{"formula": "IrCp adsorbed on Ir(111) precovered with 3.9 N per nm²", "case": "surface cell area 1.03 nm²", "xc": "rev-vdW-DF2", "d_min(Ir_ads-Ir_surf) [Å]": 2.70, "length of the longest Ir-C bond within the adsorbed species [Å]": 2.23, "longest C-C bond length in the adsorbate [Å]": 1.44}